Rb2SrCaP2 (space group P-4m2) | HSE06 | formation energy from the elements -0.80 eV per atom
MnVFeSi (space group F-43m), 1 + 1 superlattice | HSE06 (remark: not the ground state; doubtful) | magnetic moment 1.14 μB per atom
Rh2Ag (space group P-3m1) | MACE-MPA-0 (machine-learned potential) | cell volume per atom 15.3 Å^3/atom
Y2Ni2Cu2ZnCd (space group Pm), 1 + 1 superlattice | SevenNet-0 (machine-learned potential) | VRH shear modulus G 23.25 GPa | Young's modulus E in the Hill approximation 63.14 GPa | VRH Poisson's ratio 0.358 | v_L (polycrystal) 3.890 km s⁻¹ | transverse acoustic velocity v_T in polycrystalline form 1.829 km s⁻¹ | Debye temperature from elastic constants 234.2 K